First-principles data

MoTaCAs [P3m1, no. 156] | DFT-PBEsol | elastic Debye temperature 490.9 K